{"compound": "ScN(100) contacted by Pd(100)", "method": "r2SCAN+rVV10 with HSE06 band edges", "remark": "this method failed a lab check: a barrier's change between two metals on one substrate", "electron barrier height [eV]": 0.297, "hole barrier height [eV]": 0.626}
{"compound": "SnWO₄(110) on top of triclinic HfZrO₄(101) [baddeleyite (-101)]", "method": "r2SCAN+rVV10 with HSE06 band edges", "valence band offset ΔEv (positive if lower in the substrate) [eV]": 2.52, "conduction band offset ΔEc (positive if lower in the substrate) [eV]": -1.07}
{"compound": "CaTiO₃(100)/La₂Si₂O₇(011) stack, coincidence cell 2", "method": "r2SCAN+rVV10", "work per unit area to separate the interface into two free surfaces [J m-2]": 0.934, "closest atomic contact across the interface [angstrom]": 2.28, "interface dipole [eV]": 0.482}
{"compound": "NiSi(001)/Nd₂O₂S(0001) stack", "method": "r2SCAN+rVV10", "closest atomic contact across the interface [angstrom]": 1.71, "interface dipole [eV]": 1.80}